Calculated properties

Cu₇MgRh₆O₁₄ (P1̄, triclinic) by r2SCAN meta-GGA => formation enthalpy -0.96 eV per atom
ordered Cd₂PI₀.₅Br₀.₅ (I4̄2m, tetragonal) by HSE06 hybrid DFT => theoretical smallest direct gap 1.86 eV, theoretical energy gap including spin-orbit interaction 1.79 eV
Sr2Os2O7 (Fd-3m), double counting: following, bands: r2scan, kelvin: 600 by r²SCAN+DMFT at 600 K => relative DMFT spectral weight of the magnetic ions at the poorer gap edge (taken as 0 for no gap or a gap set by a wide band) 0.00 %
MgZrTe₃ (P2₁/m, monoclinic) by r²SCAN+rVV10 => mean atomic volume 29.3 Å³/atom
Zn2PdIrS5 (Pm) by r²SCAN+rVV10 => mean atomic volume 18.3 Å³/atom
VSI (Pnma) by r²SCAN+rVV10 => formation enthalpy -0.98 eV per atom
monocalcium silicate (111̄) (P2₁/m, monoclinic) by r2SCAN meta-GGA => ionization potential 6.99 eV
CoIn₂Te₄ (Cm, monoclinic) by r2SCAN meta-GGA => K0 27 GPa